[PBE0] ordered Sn0.5Ge0.5O2 in P21/c, neutral oxygen vacancy defect (v_{O}) (next to 1 Ge and 2 Sn), 24-atom cell: calculated widest gap near the Fermi level = 2.304 eV, calculated gap between filled and empty levels = 2.304 eV
[PET-OMAD-S+D3(BJ) (machine-learned potential)] ordered GaTe0.5Se0.5 in P-3m1, 2D sheet, 2 layers: cleavage energy = 0.56 J/m2
[PBE+D3(BJ)] NbW3S5Se3 in Cm, 2D sheet, 1 layer (remark: doubtful): work function = 5.43 eV
[GGA-PBEsol] La2LuScO6 in R3: mean electron effective mass = 0.67 m_e
[r2SCAN+D3(BJ)] HfPtS2Se2 in Pm, sheet, 2 layers (remark: doubtful): electron affinity = 4.83 eV
[r²SCAN] SiSn in F-43m, neutral Sn interstitial, 32-atom cell: calculated gap between filled and empty levels = 0.194 eV
[GGA-PBE] chalcopyrite CuInSe2 in I-42d, (110) surface, 8.3 Å film: surface energy = 0.32 J/m2
[LDA] GaBNSb in R3m, (11-20) surface, 3.5 Å film (remark: doubtful: it includes the strain energy of another functional's geometry): surface energy = 0.43 J/m2
[r²SCAN] zircon-type ScPO4 in I41/amd, (110) surface, 4.7 Å film: ionization energy = 8.20 eV
[HSE03] Ta2O5, (010) film, about 13 Å thick, with Se for the outermost O (remark: doubtful: this k-mesh is coarse for a metal): work function = 4.36 eV
[MS2] ordered Al0.75Ga0.25Sb in P-43m (remark: doubtful: it includes the strain energy of another functional's geometry): formation energy = -0.20 eV/atom
[GGA-PBE] NiZn, (110) thin film, about 12 Å thick, with Ag for the outermost Zn: calculated band gap = 0.00 eV
[AM05] rock-salt NaBr, tellurium-for-bromine substitution (Te_{Br}), 1 in 16: net spin moment of the cell = 1 μB, largest spin moment on one atom = 0.737 μB
[TPSS] Tl3VSeS3 in R3m (remark: doubtful): mean electron effective mass = 1.19 m_e
[rev-vdW-DF2] HfO2 in Pca21, (100) surface, 10.5 Å film: electron affinity = 3.24 eV; vs lab value: HfO2 (phase not stated): electron affinity 2.7 eV
[LDA] monoclinic ZrO2 in P21/c, (010) surface, 7.9 Å film: ionization energy = 4.09 eV
[PBE+D3(BJ)] InGaSe2, sheet (remark: doubtful): ionization energy = 6.04 eV
[r2SCAN+rVV10] IrAl3 in R-3m, (11-20) surface, 8.6 Å film (remark: doubtful: it includes the strain energy of another functional's geometry): surface energy = 1.82 J/m2
[PBE+D3(BJ)] Na2O in Fm-3m, Mg substituting for Na, 1 in 32: calculated widest gap near the Fermi level = 1.877 eV, calculated gap between filled and empty levels = 0.000 eV
[GGA-PBEsol] ordered In0.5Ga0.5S, 2D sheet (remark: doubtful): electron affinity = 4.55 eV
[SevenNet-0 (machine-learned potential)] Mg2CdZn2O5 in R3m, neutral oxygen vacancy defect (v_{O}) (site 2 of 5), 30-atom cell, from the pure elements: formation energy = 5.85 eV
[LDA] ordered Ge0.8Si0.2 in C2/m: shortest distance between two atoms other than H = 2.386 Å
[r²SCAN] Bi2FeRuO6 in R3 (remark: doubtful: it includes the strain energy of another functional's geometry): formation energy = -1.27 eV/atom
[MACE-MPA-0 (machine-learned potential)] ordered Ge0.5Si2.5N4 in Pm, neutral silicon vacancy defect (v_{Si}) (site 2 of 5), 28-atom cell, from the pure elements: formation energy = 11.57 eV
[HSE06@PBE] B4N3P in R-3m, 2D sheet, 1 layer: calculated band gap = 4.39 eV
[GGA-PBEsol] Ge3Si3N8 in P-6, Ga substituting for Si, 1 in 6: lattice constant a = 7.891 Å, lattice constant c = 3.011 Å, mean distance from the doped site to its 4 nearest neighbours = 1.880 Å, change in volume per atom = 2.381 %
[GGA-PBE] BaAgBi in P63/mmc, (11-20) surface, 9.8 Å film: ionization energy = 3.48 eV
[PW91] MnO, (001) thin film, about 11 Å thick (remark: not the ground state): density of states within about 0.2 eV of the Fermi level = 0.311 states/eV per atom, spin polarisation near the Fermi level = 29.54 %, largest spin moment on one atom = 4.537 μB
[GGA-PBEsol] ZnO, (10-10) thin film, about 8 Å thick, with Se for the outermost O: mean distance to the nearest neighbour = 2.022 Å, height between the outermost atoms = 8.364 Å, distance from a replaced site to the nearest atom of the rest of the film = 2.331 Å
[r²SCAN] PdNi4 in R-3m, (10-11) surface, 8.9 Å film (remark: doubtful: it includes the strain energy of another functional's geometry): surface energy = 2.01 J/m2
[HSE] BiSbAsPO8 in Pm (remark: doubtful: it includes the strain energy of another functional's geometry): energy of mixing from BiSbAs2O8 and BiSbP2O8 in the Pm structure = 9.410 meV/atom
[GGA-PBEsol] hexagonal Gd2O3 in P-3m1, (0001) surface, 11.7 Å film: ionization energy = 5.85 eV